Simulation summary

formula; symmetry; system; functional; theoretical E_gap [eV]
Y2W; I4/mmm; at 2 GPa; r²SCAN; 0.00
CdZn4Se4Te; R3m; -; HSE; 0.68
Ca2RhAlO6; C2/m; -; HSEsol; 0.00
Al3NbO7; Pnma; -; HSE; 4.20
Ge4H8N2S2; C2/c; -; PBE0; 4.30
beta-oxygen; -; -2% biaxial strain in the (0001) plane; r2SCAN+D3(BJ)+SOC; 2.38
W2Pb2S5Se3; P3m1; at 1 GPa; HSE; 0.00
C8H14O4; P1; -; rVV10; 4.96